* Ni3In2Bi (P63/mmc): OFR2 (remark: doubtful: it includes the strain energy of another functional's geometry) formation energy from the elements -0.12 eV per atom
* AlInS2 (I-42d): DFT (LDA) (remark: doubtful: it includes the strain energy of another functional's geometry) formation energy from the elements -0.83 eV per atom
* Pb3AsO4F3 (P1): DFT (PBEsol) formation energy from the elements -1.72 eV per atom
* ZnCd2Mg2S5 (P1), P1 ordering, 55% unlike pairs: DFT (PBEsol) formation energy from the elements -0.97 eV per atom
* Ni6PdMn2 (C2/m): DFT (r2SCAN) formation energy from the elements -0.14 eV per atom
* Ga4N2PSb (Amm2): TM (remark: doubtful: it includes the strain energy of another functional's geometry) formation energy from the elements 0.00 eV per atom
* RhFeTiGe (F-43m): MACE-MPA-0 (machine-learned potential) formation energy from the elements -0.56 eV per atom
* copper aluminium disulphide (R3m): PET-MAD-S 1.6 (machine-learned potential) formation energy from the elements -0.87 eV per atom
* Bi2Ir2O7 (Fd-3m): mBEEF (remark: doubtful: it includes the strain energy of another functional's geometry) formation energy from the elements -1.04 eV per atom
* Be2HgS2Te (P3m1): DFT (PBEsol) formation energy from the elements -0.47 eV per atom
* SnPbMgS3 (P3m1): MACE-MPA-0 (machine-learned potential) formation energy from the elements -0.73 eV per atom
* In2LiS3I (Cm): DFT (LDA) (remark: doubtful: it includes the strain energy of another functional's geometry) formation energy from the elements -0.86 eV per atom
* SnCd2S2Te (I4/mmm): DFT (PBEsol) formation energy from the elements -0.34 eV per atom
* GaCdCuS3 (Cc), P1 ordering, 71% unlike pairs: hybrid DFT (HSE06) formation energy from the elements -0.73 eV per atom
* Bi4Ni3PdZr3 (Pm): PET-OMat-S (machine-learned potential) formation energy from the elements -0.30 eV per atom
* Pb2Ca2SbBiSe (I4mm): hybrid DFT (HSE06) formation energy from the elements -0.65 eV per atom